Calculated properties

## gas-phase oxygen transfer Ir(hfac)(CO)2 + N2O → IrO(hfac)(CO)2 + N2, hfac: hexafluoroacetylacetonate
transition-state theory with Eckart tunneling on PBE0-D3(BJ)//ωB97X-D3(BJ) results
remark: the same calculation in ωB97M-V missed its lab check on rates; a far lower saddle may exist
log10 k at 100 °C (high-pressure limit, k in cm³ molecule⁻¹ s⁻¹): -40.7
log10 k at 200 °C (high-pressure limit, k in cm³ molecule⁻¹ s⁻¹): -34.9
log10 k at 300 °C (high-pressure limit, k in cm³ molecule⁻¹ s⁻¹): -31.1
log10 k at 400 °C (high-pressure limit, k in cm³ molecule⁻¹ s⁻¹): -28.4

## 3C-SiC (F-43m) containing 1.5×10²¹ cm⁻³ of substitutional S_C (3.12% of the C sublattice), periodic array of neutral dopants, at the undoped r2SCAN lattice, no spin-orbit coupling
TASK on r2SCAN geometries results
remark: not checked against measurements; the mass is rough, as the band is strongly mixed
doped-to-undoped band velocity ratio at the Fermi surface, corrected for supercell band folding: 1

## 4H-SiC:In (P63mc, 0.781% of C sites, [In] = 3.8×10²⁰ cm⁻³), periodic array of neutral dopants, site beside 4 Si (hexagonal), at the undoped r2SCAN lattice, site symmetry 3m, no spin-orbit coupling
DFT-r2SCAN results
remark: not checked against measurements; another form is close in energy, and other methods may prefer it
calculated average position of the spin-majority impurity-derived gap band with respect to the valence band top: 1.17 eV
calculated onset of the in-gap majority-spin impurity band (VBM set to zero): 1.00 eV
calculated top of the majority-spin in-gap impurity band relative to the VBM: 1.47 eV
fractional occupation of the majority-spin impurity band in the band gap: 100 %
percentage indium character of the dopant-induced in-gap band in the majority spin channel: 31 %
contribution of the atoms neighboring In to the majority-spin in-gap impurity band: 25 %

## β-Si₃N₄(0001) surface terminated with 6.0 NH₂ and 6.0 NH per nm², band of the Hf-N stretch of NH2 bonded to Hf (mixed with the motion of the slab's own bonds; the higher in wavenumber of 2 such; one mode per cell) at the reacting site before the step N-HfCl(NH2)2* + NH3 → N-Hf(NH2)3* + HCl (earlier: HfCl4 binds at N-H and loses Cl as HCl, then NH3 replaces the grafted group's Cl with NH2, releasing HCl (twice)), 1.5 nm² cell
DFT-PBEsol results
remark: not checked against measurements; less sure, as it couples to atoms that were held; rough, from few k-points
IR band intensity per simulation cell (sum over both field directions parallel to the surface): 77 km/mol

## amorphous indium zinc oxide with an atomic In:Zn ratio of 1:2, Zn atom (bonded to 4 O; 3.57 Å from the defect) at an O vacancy holding one H (charge +1; as H on metal; the missing O was bonded to 1 In and 3 Zn; nearest metals Zn at 1.7 Å, In at 1.9 Å, Zn at 2.2 Å, Zn at 2.7 Å and In at 3.3 Å)
HSE06 on r2SCAN geometries results
remark: such values missed their lab check; a learned potential made the glass
⁶⁷Zn C_Q: -19.3 MHz

## Si–Ge bond cleavage in SiH₂(OH)-GeH₃ (a cluster model of SiGe) by F⁻ in aqueous solution, 3 further explicit waters, etchant at 1 mol/L, associative path
DLPNO-CCSD(T)/CBS//B3LYP-D4 plus ωB97M-V/SMD solvation results
remark: this method missed its lab check; the change with temperature is unreliable; rough, as its top isn't a saddle; ωB97M-V's barriers for Ge and SiGe are far above those from measured etch rates
log₁₀(k_TST/s⁻¹) per bond (80 °C, [etchant] = 1 M): 6.1

## SiH₂Cl₂* → SiH₂Cl* + Cl* on Ru/Si-terminated CsCl-type RuSi(110) with 12.3 O/nm² preadsorbed, 0.97 nm² cell
rev-vdW-DF2 results
remark: this method missed its lab check on clean surfaces' barriers; the surface itself rearranges; it may split as it lands; the layer has a lower arrangement that the search missed; the layer rearranges into a higher form than its reference, and a lower one may exist; the search may have missed a lower arrangement of the layer; may include a further rebuilding of the surface; only an estimate, as no saddle converged
forward barrier Ea,fwd, referenced to the adsorbed reactant: 2.07 eV

## Rh_5 on hydroxylated m-HfO₂(1̄11) (2.3 terminal and 2.3 bridging OH groups per nm²), lowest form found, unreacted with the surface
r2SCAN+rVV10 results
remark: this method missed its lab check; may include a change of the surface itself
energy per atom to break the cluster up completely into isolated adatoms on the surface: 0.76 eV